scalar-relativistic Hartree-Fock gives the isolated neutral F–Hf diatomic system (ΔE = E_pair − ΣE_atom, lowest electronic state identified) (remark: not checked against measurements) an E_int at R = 0.2 Å of 10144.7 eV, an E_int at R = 0.25 Å of 6203.6 eV, an E_int at R = 0.3 Å of 4016.9 eV, an E_int at R = 0.35 Å of 2670.0 eV, an E_int at R = 0.4 Å of 1831.3 eV and an E_int at R = 0.45 Å of 1297.1 eV.

r2SCAN+rVV10 predicts that HNMe2 adsorbed on bare RuAl(110) (associative (non-dissociative) adsorption at 1.00 nm⁻²) (remark: this method missed its lab check) has a binding energy to the surface (negative if bound) of -1.41 eV.

HSE06 on r2SCAN geometries predicts that a Zn atom (bonded to 4 O; 3.47 Å from the defect) at interstitial H (charge +1; as a hydroxyl; nearest metals Zn at 2.4 Å, Zn at 2.4 Å, In at 2.6 Å, Zn at 2.7 Å and In at 2.9 Å) in non-crystalline InGaZnO4 formed by cooling at 3 kelvin per picosecond (remark: such values missed their lab check; a learned potential made the glass) has a zinc-67 quadrupolar coupling C_Q of -17.6 MHz.

r2SCAN-D4//ωB97X-D3(BJ) predicts that the gas-phase DEA reaction Si2Br6 + e⁻ → SiBr3SiBr2⁻ + Br (parent molecule: hexabromodisilane) (remark: not checked against measurements) has a thermochemical reaction threshold ΔE(0 K) of 0.57 eV.

DLPNO-CCSD(T)/CBS//B3LYP-D4 plus ωB97M-V/SMD solvation with no outer waters predicts that the aqueous-phase ligand substitution step [Ge(HO2)(OH)5]²⁻ + H2O2 ⇄ [Ge(HO2)2(OH)4]²⁻ + H2O (ligand, in any protonation state: peroxide) (remark: not checked against measurements, and ωB97M-V/SMD's mean absolute error on binding constants is 8.1 log units) has a common logarithm of the reaction equilibrium constant at 25 °C of 3.8.

optB88-vdW//r2SCAN+rVV10 gives the reaction Ru(tmm)(CO)3 → C7H5O3Ru* + H* (by C-H scission; Ru(tmm)(CO)3 = tricarbonyl(trimethylenemethane)ruthenium) at a full inhibitor layer of methanethiol (bound by MeSH → CH3S* + ½ H2; 6.3 per nm²) on bare Ru(0001) (1.57 nm² cell) (remark: not checked against measurements; an unconfirmed saddle; the inhibitors move aside, over an unknown barrier) a transition-state energy referenced to the reactants at infinite separation of 1.94 eV, an activation energy from the adsorbed state of 2.35 eV and a transition-state energy difference between the inhibited and uninhibited surfaces (inhibited − uninhibited, each at its best site) of 4.67 eV.

PBEsol on r2SCAN geometries gives migration of the Co interstitial in molybdenum monocarbide (MoC) (P-6m2) (remark: not checked against measurements) an activation energy for migration within the (001) plane of 1.93 eV, an upper-bound activation energy for migration in three dimensions of 4.31 eV and a highest saddle-point energy along the Co diffusion path relative to bulk Co of 7.02 eV.

CCSD(T)//ωB97X-D3(BJ) predicts that gaseous GeF4 (name: germanium tetrafluoride) has a first vertical ionization energy of 16.19 eV.